Ni_i at a perfect screw dislocation on the basal plane of gallium nitride (GaN) in No. 186 (Burgers vector 1/3⟨11-20⟩, line along ⟨11-20⟩, core structure: shuffle set, in the middle of a six-membered ring, one defect per 12.7 Å of line) was studied in r2SCAN (remark: this method missed its lab check in Si), where its defect–dislocation binding energy at EF = EV + 0.16 eV, positive for attraction equals 2.06 eV and its defect–dislocation binding energy at EF = EV + 2.15 eV, positive for attraction equals 2.48 eV. Within r2SCAN, Mg on Si's site next to P on C's site in 4H-SiC in P63mc (in its lowest form at each charge) (remark: not checked against measurements) is found to have a (0/−1) defect level above the top of the valence band of 0.64 eV, a pressure coefficient of the (0/-1) transition level relative to the valence band maximum of 3 meV/GPa and a pressure coefficient of the (0/-1) transition level relative to the conduction band, as depth below the CBM of 0 meV/GPa. Within PBEsol, Sb_i migration in rhombohedral lanthanum aluminate (path: the lowest for long-range travel, charge +3) (remark: an unconfirmed saddle; not checked against measurements) is found to have a migration energy of 1.69 eV. An O atom (bonded to 1 In and 2 Ga; 2.78 Å from the defect) at an O vacancy holding one H (charge +1; as H on metal; the missing O was bonded to 1 In and 2 Ga; nearest metals Ga at 1.8 Å, In at 2.2 Å, Ga at 2.5 Å, Ga at 3.4 Å and Ga at 3.8 Å) in amorphous In-Ga-Zn oxide (In:Ga:Zn = 2:3:1) was studied in r2SCAN (remark: not checked against measurements; a learned potential made the glass; without the cell's charged background, about 0.2 eV higher per unit of positive charge; with the core hole its sign may differ), where its initial-state ΔBE(O 1s) vs. the O mean in the defect-free film equals -0.31 eV and its initial-state O 1s core-level binding energy shift relative to the same atom in the defect-free structure equals -0.05 eV. the reaction Cu(Me-amd)* → Cu* + Me-amd* on Al-terminated θ-CuAl2(001) (Me-amd: N,N'-dimethylacetamidinate) was studied in harmonic transition-state theory on RPBE//rev-vdW-DF2 (remark: the saddle has no imaginary mode on a rigid slab), where its decadic logarithm of the forward rate coefficient in s⁻¹ at 200 °C equals 7.8, its decadic logarithm of the forward rate coefficient in s⁻¹ at 300 °C equals 8.6 and its decadic logarithm of the forward rate coefficient in s⁻¹ at 400 °C equals 9.1. RhCl(CO)2_ad on the RhAl(110) facet terminated by both Al and Rh and already bearing C2H5 at a surface density of 4.0 nm⁻² (slab cell with a surface area of 1.01 nm²) was studied in rev-vdW-DF2 (remark: this method missed its lab check on clean surfaces), where its adsorption energy, with more negative values meaning stronger binding equals -3.04 eV. Substitutional Zn on the Si site at the 30° Shockley partial dislocation in silicon (Si) in No. 227 (Burgers vector 1/6⟨112⟩, line along ⟨110⟩, glide plane (111), core structure: glide set, with its core atoms paired along the line, one defect per 15.4 Å of line) was studied in dielectric-dependent r²SCAN hybrid on r²SCAN geometries (remark: the same calculation in r2SCAN missed its lab check), where its binding energy to the dislocation (positive = attractive) for a mid-gap Fermi level, charge state 0 at the core and -1 in the bulk equals 0.82 eV. An In atom (bonded to 6 O; 3.37 Å from the defect) at interstitial H (charge +1; as a hydroxyl; nearest metals Ga at 2.5 Å, In at 2.7 Å, Ga at 2.9 Å, In at 3.1 Å and Zn at 3.1 Å) in amorphous InGaZnO4 (cooled at 3 K/ps) was studied in HSE06 on r²SCAN geometries (remark: such values missed their lab check, which had only other elements; a learned potential made the glass), where its ¹¹⁵In C_Q equals -240 MHz. Within PBEsol ΔSCF on r²SCAN+rVV10 geometries, a Ti atom (in C3H9O3Ti; bonded to 3 O, and to 2 O of the surface) of the adsorbed product of the step O-H* + Ti(OMe)4 → O-Ti(OMe)3* + MeOH on anatase TiO2(001) hydroxylated to 4.7 terminal OH groups/nm² (surface coverage 0.78 nm⁻²) (remark: not checked against measurements; the real surface's full reconstruction is left out; the product may have lower forms; less sure for a transition metal in a compound) is found to have a core-level Ti 2p3/2 binding-energy shift (relative to Ti bonded to 4 O in gaseous Ti(OMe)4) of 0.35 eV. Within LAK on r²SCAN geometries, cubic SrTiO3 (Pm-3m) with Y on 12.5% of the Sr sites (2.1×10²¹ cm⁻³) (periodic array of neutral dopants, at the undoped r2SCAN lattice, no spin-orbit coupling) (remark: the same calculation in HSE06 missed its lab check; forms that distort the whole host were lower) is found to have a rigid-band electron optical effective mass of the undoped host at equal carrier density of 0.818 mₑ and a ħω_p (unscreened, undoped host in the RBA, equal electron density) of 1.88 eV. Within HSE06 ΔSCF on r²SCAN geometries, a Zn atom (neighbours O at 1.94, 1.97 and 2.03 Å; H at 1.67 Å; nearest metal Zn at 2.91 Å; 1.67 Å from the defect) at interstitial H (charge -1; as H on metal; nearest metals Zn at 1.7 Å, Ga at 1.8 Å, In at 2.6 Å, Ga at 3.0 Å and Zn at 3.0 Å) in amorphous In-Ga-Zn oxide (In:Ga:Zn = 2:1:3) (remark: not checked against measurements; a learned potential made the glass; usually not the lowest form at this charge; without the cell's charged background, about 0.2 eV higher per unit of positive charge) is found to have a Zn 2p XPS binding energy shift vs. the mean over Zn atoms in the defect-free film of -0.04 eV. Within r2SCAN, Mn_i migration in θ-alumina in No. 12 (path: the lowest for long-range travel along one line, charge +2) (remark: the supercell may bias an open shell's anisotropy; not checked against measurements) is found to have a slope of migration energy vs. tensile biaxial strain in the (001) plane of -89 meV/% and a strain coefficient of the migration energy under uniaxial tension along [100] of -4 meV/%. an O vacancy in a Ti3AlC(001)/monoclinic HfO2(001)/Ti3AlC(001) stack (distance to the outermost electrode plane 6.7 Å, interface 2, in HfO2 (monoclinic), coordination 4 Hf, sheet density 7.5×10¹³ cm⁻²) was studied in r2SCAN (remark: one site in one model; not checked against measurements), where its formation energy with the electron reservoir at the electrode Fermi level and O2 molecules as the atomic reservoir equals 6.70 eV, its oxygen scavenging energy of this site, with the O ending as an interstitial in the electrode interior (negative = favorable) equals 2.54 eV, its energy cost of moving oxygen from this site into an existing carbon vacancy in the electrode (negative when favourable) equals 1.08 eV and its segregation energy of this site's O to the nearer interface (negative = segregation favored) equals 1.31 eV. a Pca2_1 Hf0.5Zr0.5O2(111) ferroelectric capacitor with Pt(111) electrodes under short-circuit boundary conditions (6 cation planes thick, ordered alloy, fcc Pt strained to fit the film, abrupt single-domain model, polarization counted from cubic fluorite, with Si in place of all the outermost cations at its top interface, polarized away from the top interface) was studied in RPBE on r²SCAN+rVV10 geometries (remark: not checked against measurements; an electrode reconstructed; rough, as the potential in the film isn't linear; the film became distorted at an interface), where its Ez in the film (+z along the out-of-plane polarization) equals -6.8 MV/cm. Within PBEsol on r²SCAN geometries, a lattice O atom given an initial recoil energy in hafnium oxide (HfO2) (monoclinic baddeleyite structure with a < b < c and β = 99°, knocked-on atom with 4 bonded Hf neighbours, 192-atom cell, 0 K, initial velocity along [-0.2 -0.29 -1], 33° from aiming at a bonded neighbour, path missing the O atom 2.5 Å ahead by 0.9 Å, single trajectory after a 42.8 eV recoil) (remark: not checked against measurements) is found to have a stored energy of the relaxed damage of 5.52 eV. Within HISS, interstitial H near the interface of Si2N2O on Si(001) (0.1 Å into the amorphous Si2N2O from interface 2, bonded to 1 N at charge +1, bonded to 1 Si at charge -1) (remark: one site in one model; one charge is only metastable; its depth differs with its charge; the same calculation in HSE06 missed its lab check) is found to have a trap energy ET − EV for the +1/0 transition, referenced to the Si valence band of 1.73 eV.